Calculated properties

As measured, unstrained CuBr (zinc blende, F-43m) has a band gap of 3.05 eV (298 K). Calculations on CuBr (F-43m) (on the lattice of CuCl) with DFT (PBEsol) yield a computed smallest direct gap of 0.580 eV.